Simulation summary

aqueous complex formation ([Mn(C₃H₄N₂)(H₂O)₅]^2+ + C₃H₄N₂ = [Mn(C₃H₄N₂)₂(H₂O)₅]^2+), ligand, in any protonation state: pyrazole by ωB97M-V/SMD//B3LYP-D4 with no outer waters (remark: this method missed its lab check; the method's mean absolute error on like measurements is 9.3 log units) → log10 of the binding constant at 25 °C -3.0, standard Gibbs energy of reaction at 25 °C 17.1 kJ/mol
Hf₀.₅Zr₀.₅O₂ + 3.12 at.% Sr (cation basis), orthorhombic Pbca, antipolar, with 1.56% of O sites empty to balance the dopant charge, coherent with the (111) plane of the polar phase at -3% biaxial strain, in its own most stable orientation, one SQS supercell (Zr₁₆Hf₁₅SrO₆₃) by r2SCAN+rVV10 → volume per cation site 32.51 Å³, mean in-plane stress (positive if tensile) -11.5 GPa
cubic Mo₃Si (space group Pm-3n), substitutional vanadium on the molybdenum site, chemical potentials bounded by the elemental phases or spontaneous vacancy formation, competing compounds not considered by PBEsol on r2SCAN geometries (remark: not checked against measurements) → solution energy (Mo-rich, V from bulk V) -0.52 eV, solution energy (Si-rich, V from bulk V) -1.01 eV
adsorbate-free Cu(100), N atom (in C6H18N3Ti; bonded to 2 C and Ti, and to Cu of the surface) of the adsorbed product of the step Ti(NMe2)4 → Ti(NMe2)3* + NMe2*, areal coverage of 0.99 per square nanometer by RPBE ΔSCF on r2SCAN+rVV10 geometries (remark: its lab check passed, but had no case like this; the product may have lower forms) → core-level N 1s binding energy (from the Fermi level, calibrated to one measured line) 398.52 eV
amorphous phase of In-Ga-Zn-O with 2:3:1 cation stoichiometry, In atom (bonded to 4 O; 3.52 Å from the defect) at interstitial H (charge +1; as a hydroxyl; nearest metals Ga at 2.4 Å, Ga at 2.7 Å, Ga at 2.7 Å, Ga at 3.4 Å and In at 3.5 Å) by r²SCAN (remark: not checked against measurements; a learned potential made the glass; without the cell's charged background, about 0.2 eV higher per unit of positive charge; with the core hole its sign may differ) → initial-state In 1s binding-energy shift (relative to its element's mean in the defect-free film) 0.27 eV, initial-state In 1s binding-energy shift (relative to the same atom without the defect) 0.09 eV
hydroxylated (0001) surface of wurtzite ZnO with 5.6 bridging OH groups per nm², Si atom (in Cl2HSi; bonded to H and 2 Cl, and to O of the surface) of reacted SiHCl3 (split into Cl2HSi (on O) and Cl (on Zn)), areal coverage of 0.92 per square nanometer by PBEsol ΔSCF on r2SCAN+rVV10 geometries (remark: its lab check passed, but had no case like this; the slab has an unscreened polarization field; the slab's own field lowers the top's lines by roughly 0.2 eV against the substrate's; other products may be lower) → core-level Si 2p3/2 binding energy (from the vacuum level of the adsorbate-free surface, calibrated to one measured line) 105.60 eV
Ga3AlP4 (space group P-43m), interstitial Mo, an ordered alloy by DD-RSH-CAM (remark: a lower state may be missing; a further charge may be stable; this method missed its lab check) → lowest stable charge 0.00 e
hexagonal TiB₂ (space group P6/mmm), one C atom captured by the B monovacancy by r2SCAN+rVV10 on rescaled r2SCAN geometries (remark: not checked against measurements) → log10 of the vacancies per host atom needed to trap half of the C (100 °C) -109.1, log10 of the vacancies per host atom needed to trap half of the C (400 °C) -60.2, log10 of the vacancies per host atom needed to trap half of the C (800 °C) -37.6